Calculated properties

NaCl in Fm-3m, in shear on (111) along [11-2], other stresses relaxed by DFT-r2SCAN -> Cauchy shear stress at 1.4% shear strain 0.28 GPa, Cauchy shear stress at 3.5% shear strain 0.70 GPa, Cauchy shear stress at 7% shear strain 1.39 GPa, Cauchy shear stress at 10.5% shear strain 2.07 GPa, Cauchy shear stress at 14% shear strain 2.71 GPa, Cauchy shear stress at 17.5% shear strain 3.29 GPa
clean Cu(111) surface, Si atom (bonded to 2 H and 2 N, and to 2 Cu of the surface) of intact adsorbed SiH2(NEt2)2, coverage 0.67 per nm² by r²SCAN on r²SCAN+rVV10 geometries -> Bader atomic charge q(Si) in the electronic ground state 2.52 e, final-state partial charge on Si from Bader analysis, including the charge of the core hole 1.67 e, core-hole-induced increase in the adsorbate's Bader electron count (overestimates CT) 0.93
interstitial O near the interface of amorphous Al2O3 on amorphous SiO2, 2.0 Å into the amorphous Al2O3 from interface 1, bonded to 3 Al at charge +2, bonded to 4 Al at charge -2 by TASK (remark: one site in one model; includes a wider rearrangement of the stack; the defect moves or rebonds away from this site; not converged with the cell's size; an unsure charge correction; the same calculation in HSE06 missed its lab check) -> disproportionation energy U_eff for 2 D^q → D^(q+1) + D^(q−1), q = -1 -0.82 eV
zinc-blende Ge₀.₅Si₀.₅, Mg_{Si} center, ordered model, neutral, 2 unpaired electrons, 1e20 defects/cm³ by HSE06 (partly with r²SCAN force constants) + T-matrix and Boltzmann transport (remark: the same calculation in r2SCAN missed its lab check; leaves out scattering by the defect's spin or reorientation; the change in the bonds probably reaches beyond the atoms calculated; rough, as its electronic state depends on the k-points; the real, disordered material conducts heat much less well) -> relative decrease in lattice thermal conductivity κL at room temperature 68 %, defect contribution to the thermal resistivity at room temperature 16 m K/kW
Ga substituted for one N atom 2.4 Å below the N-terminated ε-TaN(101̄1) surface by r²SCAN+rVV10 on rescaled rev-vdW-DF2 geometries (remark: the same calculation in rev-vdW-DF2 missed its lab check on pure metals) -> energy of substituting Ga for N, with Ga supplied by gaseous GaH₃ minus 3/2 H₂ and N released as gaseous NH₃ minus 3/2 H₂ 4.96 eV, solute segregation energy (zero at the corresponding site 4.8 Å deep, negative where this site is more stable) -0.86 eV
sinoite (disilicon dinitride oxide), Sb_{Si} center, net spin 0 μB at charge +1 and 1 μB at charge 0 by DFT-HSE06 -> mass-weighted atomic displacement between the relaxed +1 and 0 charge states 4.21 amu^½ Å, largest single-atom relaxation between charge states +1 and 0 0.53 Å
amorphous In-Ga-Zn oxide (In:Ga:Zn = 2:1:2), Zn atom (bonded to 4 O; 3.93 Å from the defect) at an O vacancy (charge 0; the missing O was bonded to 2 In and 2 Ga; nearest metals In at 1.9 Å, Ga at 2.1 Å, Ga at 2.2 Å, In at 2.4 Å and Zn at 2.9 Å) by LAK on r²SCAN geometries (remark: such values missed their lab check; a learned potential made the glass; it may ionize in a larger cell; the sign means little, as η is near 1) -> ⁶⁷Zn NQCC (C_Q) 22.3 MHz
the reaction Ir(CH2CHCH2)3* → Ir(CH2CHCH2)2* + CH2CHCH2* on Ir(111) precovered with 5.6 NH per nm², 1.61 nm² cell by RPBE//rev-vdW-DF2 (remark: the layer has a lower arrangement that the search missed; the search may have missed a lower arrangement of the layer; any barrier to entering the layer is left out; no saddle, and the path may rise further) -> Ea,app along the proposed path (gas-phase reactant as reference) 1.70 eV
gas-phase ion-pair formation e⁻ + Mo(CO)(NH3) → Mo(NH3)⁻ (as loosely held pieces) + CO⁺ + e⁻ by PBE0-D3(BJ)//ωB97X-D3(BJ) (remark: not checked against measurements) -> thermodynamic threshold (T = 0 K) 15.14 eV
cubic rocksalt (B1) AlN with 16.7% yttrium substitution on the cation sublattice, stress-free, one quasi-random Al40Y8N48 cell by DFT-PBEsol (remark: the same calculation in r2SCAN+rVV10 missed its lab check) -> ΔE relative to wurtzite 231.2 meV per formula unit
cubic boron nitride (BN) in F4̄3m, Mg_{B}–Mg_{B} center, charge -1, spin 1/2, about C2v symmetry, nucleus: N with 4 B at 1.55 to 1.57 Å, 5.15 Å from the atom with the most spin, mean of 2 alike by PBEsol on HSE06 geometries -> ¹⁴N isotropic hyperfine coupling constant 1.55 MHz, axial part b of the ¹⁴N hyperfine interaction (A∥ = a_iso + 2b) 1.22 MHz, CQ(¹⁴N) -0.17 MHz, Voronoi atomic spin population ρ 0.019 electrons
hydroxylated monoclinic ZrO₂ (1̄11) facet with 4.5 μ-OH groups per nm², surface Zr atom (bonded to 6 O, and to N of the adsorbate; 1.5 Å below the adsorbate-free surface's top heavy atom) beside the adsorbed product of the step O-Hf(NMe2)3* + H2O → O-Hf(NMe2)2(OH)* + HNMe2 (earlier: Hf(NMe2)4 binds at O-H and loses NMe2 as HNMe2), coverage 0.75 per nm² by PBEsol ΔSCF on r²SCAN+rVV10 geometries (remark: its lab check passed, but had no case like this; the product may have lower forms; less sure for a transition metal in a compound) -> ΔEB(Zr 3d5/2) relative to the substrate line -0.08 eV
indium gallium oxide (amorphous, 1 In per 1 Ga), O atom (bonded to 2 In and 2 Ga at 1.88 to 2.43 Å), defect-free, quenched sample 6 by HSE06 on r²SCAN geometries (remark: such values missed their lab check; a learned potential made the glass) -> ¹⁷O quadrupolar coupling constant C_Q -3.96 MHz
gaseous SnEt2, name: diethyltin by G0W0@ωB97X-D3(BJ)//ωB97X-D3(BJ) (remark: not checked against measurements) -> ionisation energy of occupied level 2, counted from the highest, degenerate levels grouped 9.2 eV, ionisation energy of occupied level 3, counted from the highest, degenerate levels grouped 12.2 eV, ionisation energy of occupied level 4, counted from the highest, degenerate levels grouped 12.5 eV, ionisation energy of occupied level 5, counted from the highest, degenerate levels grouped 12.6 eV, ionisation energy of occupied level 6, counted from the highest, degenerate levels grouped 12.8 eV, ionisation energy of occupied level 7, counted from the highest, degenerate levels grouped 13.4 eV
gallium(III) antimonide (GaSb), Be_{Ga} center by DD-RSH-CAM + a hydrogenic model with r²SCAN's band mass (remark: an unsure finite-size correction; spin-orbit coupling matters here, and is left out; this method missed its lab check) -> E(0/-) - E_VBM 0.02 eV, E_CBM - E(0/-) 1.00 eV
indium zinc oxide (amorphous, 5 In per 1 Zn), O atom (bonded to 4 In; 3.03 Å from the defect) at an O vacancy (charge 0; the missing O was bonded to 2 In and 1 Zn; nearest metals Zn at 1.7 Å, In at 2.1 Å, In at 2.5 Å, Zn at 2.7 Å and In at 3.0 Å) by LAK on r²SCAN geometries (remark: such values missed their lab check; a learned potential made the glass; it may ionize in a larger cell) -> ¹⁷O quadrupolar coupling constant C_Q 2.71 MHz
gallium zinc oxide (amorphous, 1 Ga per 5 Zn), O atom (bonded to 4 Zn; to 5 Zn without the defect; 2.54 Å from the defect) at an O vacancy (charge +2; the missing O was bonded to 1 Ga and 2 Zn; nearest metals Ga at 2.4 Å, Zn at 2.7 Å, Zn at 2.7 Å, Zn at 2.7 Å and Zn at 2.8 Å) by LAK on r²SCAN geometries (remark: such values missed their lab check; a learned potential made the glass) -> ¹⁷O quadrupolar coupling constant C_Q -2.16 MHz
amorphous phase of In-Ga-Zn-O with 1:4:1 cation stoichiometry, O atom (neighbours Ga at 1.86 Å (which has 4 O), Ga at 1.97 Å (5 O), In at 2.06 Å (5 O)), defect-free, quenched sample 3, 1 eV broadening, energy scale calibrated to ZnO's measured peak by LAK with a full core hole on r²SCAN geometries (remark: such values missed their lab check; a learned potential made the glass) -> O K-edge absorption onset at a cross section of 0.25 Mb 532.21 eV, intensity-weighted mean energy of the O K-edge absorption (528–548 eV) 538.80 eV, O K-edge XAS peak position (1st of 2 peaks) 535.9 eV, energy of the 2nd of 2 peaks in the O K-edge XANES 544.4 eV
subsurface interstitial H under the Mo(100) surface, the most weakly bound atom of an adsorbed layer of 10.1 H atoms/nm² (8 per cell), with the others left on the surface, most stable site 2.15 to 4.3 Å deep by rev-vdW-DF2 -> Δz of H from the topmost clean-surface atoms (positive outward) -4.58 Å, distance between H and the closest Mo atom 1.84 Å, shortest distance from this hydrogen atom to another hydrogen atom of the layer 5.69 Å, H Bader charge -0.48 e
cubic AlSc in Pm3̄m, B trapped at a vacancy of Al, B next to 8 Sc and 6 Al by DFT-r2SCAN (remark: rough, from a coarse k-mesh) -> relaxation volume -11.2 Å³
gallium zinc oxide (amorphous, 2 Ga per 1 Zn), O atom (neighbours Ga at 1.81 Å (which has 4 O), Ga at 1.84 Å (5 O), Zn at 2.06 Å (4 O); 3.53 Å from the defect) at an O vacancy (charge 0; the missing O was bonded to 2 Ga and 1 Zn; nearest metals Ga at 1.4 Å, Ga at 1.6 Å, Zn at 2.4 Å, Ga at 3.1 Å and Ga at 3.3 Å) by HSE06 ΔSCF on r²SCAN geometries (remark: not checked against measurements; a learned potential made the glass) -> O 1s core-level binding energy shift relative to the O average in the defect-free film -0.50 eV
HfZrO4 in Pc, S on O's site, on the O site with 2 Hf + 1 Zr neighbours at a mean 2.11 Å, net spin 0 μB at charge +2 and 1 μB at charge +1, in a metastable form at charge +1 by DD-r²SCAN + one-dimensional multiphonon theory with HSE06 coupling (remark: a lower electronic state was found; one charge is never the lowest (negative U); the carrier changes its orbital on the way; one vibration describes it poorly; the host also self-traps holes; such values missed their lab check badly, and real capture can be far faster) -> hole capture cross-section σp at room temperature via direct multiphonon emission, defect charge q = +1 before capture 1.1e-16 cm²
single Ni adatom on 4% biaxially tensile-strained freestanding monolayer 2H-WS₂ by DFT-HSE06 (remark: such sites, shapes and spins missed their lab check) -> vertical distance of Ni above the outermost atomic plane, charge 0 0.93 Å, Bader charge on Ni (q = 0) 0.29 e
otherwise hydrogen-terminated Si(110) surface, band of the Si-H stretch of SiH bonded to three Si (one mode per cell) beside the reacting site before the step H2O(g) → OH* + H* (at two bonded surface atoms (bare Si and bare Si)), 1.3 nm² cell by rev-vdW-DF2 (remark: not checked against measurements) -> IR intensity per cell with the field normal to the surface 9.8 km/mol
cubic AlMo₃ in Pm3̄n, Mn_{Mo} center by DFT-r2SCAN -> Bader charge on Mn 0.04 e, local magnetic moment on Mn 2.82 Bohr magnetons, relaxation volume -1.8 Å³, minimum Mn-Mo distance 2.48 Å, minimum Mn-Al distance 2.73 Å
α-cristobalite SiO2(101) with 4.9 single silanols per nm², band of the torsion of OH bonded to Sn (one mode per cell) at the reacting site before the step Sn-O-H* + HfCl4 → Sn-O-HfCl3* + HCl (earlier: SnCl4 binds at O-H and loses Cl as HCl, then H2O replaces the grafted group's Cl with OH, releasing HCl (three times)), 1.6 nm² cell by rev-vdW-DF2 (remark: not checked against measurements; less sure, as it couples to atoms that were held) -> IR intensity per cell with the field normal to the surface 0.1 km/mol
Si vacancy near the SiO₂/Si(001) interface (model 3), 2.1 Å into the Si from interface 1, at a site bonded to 4 Si, Fermi level at the VBM of Si, against Si by DFT-r2SCAN (remark: one site in one model; the defect moves or rebonds away from this site; its rebonding leaves an atom further out short of a bond; not checked against measurements) -> E_form(q = -2) 3.63 eV
N₂H₄* → NH₂NH* + H* on Ru(101̄5) precovered with 8.9 O/nm², 1.35 nm² cell by rev-vdW-DF2 (remark: the layer rearranges into a higher form than its reference, and a lower one may exist; the search may have missed a lower arrangement of the layer) -> transition-state N–H bond length for the bond being broken 1.61 Å, ν_imag of the transition state (magnitude, slab frozen) 887 cm-1, net Bader charge on the adsorbate in the activated complex 0.03 e, ZPE correction to Ea,fwd -0.23 eV
indium gallium oxide (amorphous, 2 In per 1 Ga), Ga atom (bonded to 4 O; 2.89 Å from the defect) at interstitial H (charge -1; as a hydroxyl; nearest metals In at 2.5 Å, Ga at 2.7 Å, In at 2.8 Å, In at 2.8 Å and Ga at 2.9 Å) by HSE06 on r²SCAN geometries (remark: such values missed their lab check; a learned potential made the glass; it may ionize in a larger cell; metals trap two of the electrons, and in HSE06 such forms are almost never as stable as charge +1; includes a lasting rearrangement of the glass) -> nuclear quadrupole coupling constant C_Q of ⁷¹Ga -17.1 MHz
amorphous ZnSnO3, reaction Zn-O + NH3 → Zn-NH2 + H-O of one molecule with one Zn-O bond, at one 2.09 Å bond picked as typical, with the attacked Zn bonded to 4 O, and the leaving O to 2 Sn and 1 Zn at angles of 95° and 140° to the bond by r²SCAN on r²SCAN+rVV10 geometries (remark: barely checked against measurements; a learned potential made the glass; other bonds change too; probably about 0.2 eV too low, to judge by coupled cluster on molecules; the search is unsure in glasses with a metal) -> reaction barrier measured from the free molecule and the empty glass 2.27 eV, barrier height from the molecule's lowest-energy configuration adjacent to the bond 0.64 eV
H absorbed interstitially just beneath the CoSi₂(110) surface with Co/Si termination, the most weakly bound atom of an adsorbed layer of 9.9 H atoms/nm² (8 per cell), with the others left on the surface, most stable site up to 2.15 Å deep by BEEF-vdW on rescaled rev-vdW-DF2 geometries (remark: the same calculation in rev-vdW-DF2 missed its lab check on pure metals; reference state: metastable, as a structure with another adatom moved lies lower) -> energy relative to adsorbed H 1.24 eV
hafnon (hafnium orthosilicate), Ti_{Hf}–F_{O} center, charge -1, spin 1, about Cs symmetry, nucleus: Hf with 8 O at 2.10 to 2.31 Å, 3.55 Å from the atom with the most spin by DD-PBE0 on HSE06 geometries (remark: hardly checked against measurements for such a metal; the isotropic part lacks core polarization) -> isotropic hyperfine coupling constant of ¹⁷⁷Hf 6.14 MHz, ¹⁷⁷Hf anisotropic hyperfine parameter b (A∥ = a + 2b) -0.15 MHz